First-principles data

[HSE06 hybrid DFT] Nb2C in #164, substitutional Au on the Nb site (Au_Nb), 1 out of 18: electronic density of states near the Fermi level (within about 0.4 eV) = 0.265 states/eV per atom
[r2SCAN meta-GGA] Ni3AgCu2Sn2 in P-4m2, Zn substituting for Ag, 1 in 4: substitutional energy = -0.4 eV
[WC] ReMoAu10 in #44: electronic density of states near the Fermi level (within about 0.4 eV) = 0.689 states/eV per atom, spin polarization near the Fermi level = 7.84 %, maximum atom-resolved spin moment = 1.108 μ_B
[vdW-DF-cx] VNi3 in P63/mmc, (10-10) surface, 8.5 Å film: WF = 4.5 eV